Computed values

| crystal | symmetry | functional | result |
|---|---|---|---|
| cubic TaMnCoAl | No. 216 | r²SCAN | average vibrational frequency of the tantalum atoms 154 cm⁻¹; average vibrational frequency of the manganese atoms 270 cm⁻¹; average vibrational frequency of the cobalt atoms 235 cm⁻¹; average vibrational frequency of the aluminum atoms 329 cm⁻¹ |
| rhombohedral Rb3K5H8 | No. 166 | r²SCAN | average vibrational frequency of the rubidium atoms 66 cm⁻¹; average vibrational frequency of the potassium atoms 98 cm⁻¹; average vibrational frequency of the hydrogen atoms 582 cm⁻¹ |
| alpha-RbN3 | - | r²SCAN | average vibrational frequency of the rubidium atoms 76 cm⁻¹; average vibrational frequency of the nitrogen atoms 607 cm⁻¹ |
| Rb2CdCl2F2 | I4/mmm | r2SCAN+rVV10 | average vibrational frequency of the rubidium atoms 85 cm⁻¹; average vibrational frequency of the cadmium atoms 129 cm⁻¹; average vibrational frequency of the chlorine atoms 151 cm⁻¹; average vibrational frequency of the fluorine atoms 211 cm⁻¹ |
| monoclinic MnAlF5 | No. 15 | r2SCAN+U | average vibrational frequency of the manganese atoms 193 cm⁻¹; average vibrational frequency of the aluminum atoms 467 cm⁻¹; average vibrational frequency of the fluorine atoms 315 cm⁻¹ |
| Y3Bi5O12 | I-43m | r²SCAN | average vibrational frequency of the yttrium atoms 172 cm⁻¹; average vibrational frequency of the bismuth atoms 119 cm⁻¹; average vibrational frequency of the oxygen atoms 388 cm⁻¹ |
| Th2S3-type Ti2O3 | - | r2SCAN+U | average vibrational frequency of the titanium atoms 291 cm⁻¹; average vibrational frequency of the oxygen atoms 467 cm⁻¹ |
| cubic Mg3V2Al18 | No. 227 | r²SCAN | average vibrational frequency of the magnesium atoms 179 cm⁻¹; average vibrational frequency of the vanadium atoms 273 cm⁻¹; average vibrational frequency of the aluminum atoms 248 cm⁻¹ |
| hexagonal MgCN2 | No. 194 | r²SCAN | average vibrational frequency of the magnesium atoms 291 cm⁻¹; average vibrational frequency of the carbon atoms 890 cm⁻¹; average vibrational frequency of the nitrogen atoms 604 cm⁻¹ |
| cubic MnCu3 | No. 221 | r²SCAN | average vibrational frequency of the manganese atoms 196 cm⁻¹; average vibrational frequency of the copper atoms 155 cm⁻¹ |
| tetragonal AcOBr | No. 129 | r²SCAN | average vibrational frequency of the actinium atoms 103 cm⁻¹; average vibrational frequency of the oxygen atoms 355 cm⁻¹; average vibrational frequency of the bromine atoms 98 cm⁻¹ |
| A15 Mo3Ga | No. 223 | r²SCAN | average vibrational frequency of the molybdenum atoms 198 cm⁻¹; average vibrational frequency of the gallium atoms 198 cm⁻¹ |
| ZrSe2 | R-3m | r2SCAN+rVV10 | average vibrational frequency of the zirconium atoms 148 cm⁻¹; average vibrational frequency of the selenium atoms 147 cm⁻¹ |
| tetragonal MgGaAlS4 | No. 82 | r²SCAN | average vibrational frequency of the magnesium atoms 253 cm⁻¹; average vibrational frequency of the gallium atoms 182 cm⁻¹; average vibrational frequency of the aluminum atoms 337 cm⁻¹; average vibrational frequency of the sulfur atoms 257 cm⁻¹ |
| monoclinic Ag2CdSnSe2S2 | No. 5 | r2SCAN+rVV10 | average vibrational frequency of the silver atoms 70 cm⁻¹; average vibrational frequency of the cadmium atoms 94 cm⁻¹; average vibrational frequency of the tin atoms 141 cm⁻¹; average vibrational frequency of the selenium atoms 144 cm⁻¹; average vibrational frequency of the sulfur atoms 248 cm⁻¹ |
| trigonal Ca3Mg2Cu2As4 | No. 164 | r²SCAN | average vibrational frequency of the calcium atoms 164 cm⁻¹; average vibrational frequency of the magnesium atoms 258 cm⁻¹; average vibrational frequency of the copper atoms 131 cm⁻¹; average vibrational frequency of the arsenic atoms 151 cm⁻¹ |